DFT results

- AuLa5Te4 (space group I4/m): r2SCAN+rVV10 elastic constant (C16) 17.0 GPa
- Ru2Ba3LiO9 (space group Cmcm): r2SCAN meta-GGA elastic constant (C11) 167 GPa, elastic constant (C12) 66.2 GPa, elastic constant (C13) 49.8 GPa, elastic constant (C22) 156 GPa, elastic constant (C23) 46.2 GPa, elastic constant (C33) 180 GPa